DFT results

Within DFT (r2SCAN), Cu1 Ga3 Mg3 in C2/m is found to have an unscreened Drude plasma frequency ħω_p of 5.69 eV, a minimum Drude plasma frequency over polarization directions of 4.79 eV, an energy of the lowest-lying plasmon of 13.35 eV, a −Re(ε)/Im(ε) at a wavelength of 633 nm of 0.25, a solar absorptance of an opaque sample of 31 % and a light transmittance τ_v of a 10 nm layer of 18 %.
Within DFT (r2SCAN), Y2PdCu2 in C2/m is found to have an unscreened Drude plasma frequency ħω_p of 3.65 eV, a minimum Drude plasma frequency over polarization directions of 3.18 eV, an energy of the lowest-lying plasmon of 12.36 eV, a −Re(ε)/Im(ε) at a wavelength of 633 nm of 0.53, a solar absorptance of an opaque sample of 38 % and a light transmittance τ_v of a 10 nm layer of 35 %.
Ga2 N3 Ti5 in R-3m was studied in DFT (r2SCAN), where its unscreened Drude plasma frequency ħω_p equals 2.93 eV, its minimum Drude plasma frequency over polarization directions equals 2.59 eV, its energy of the lowest-lying plasmon equals 15.31 eV, its −Re(ε)/Im(ε) at a wavelength of 633 nm equals 0.11, its solar absorptance of an opaque sample equals 42 % and its light transmittance τ_v of a 10 nm layer equals 22 %.
Within DFT (r2SCAN), Au3 Sn1 Y4 in Pmm2 is found to have an unscreened Drude plasma frequency ħω_p of 3.10 eV, a minimum Drude plasma frequency over polarization directions of 1.43 eV, an energy of the lowest-lying plasmon of 12.80 eV, a −Re(ε)/Im(ε) at a wavelength of 633 nm of 0.25, a solar absorptance of an opaque sample of 44 % and a light transmittance τ_v of a 10 nm layer of 36 %.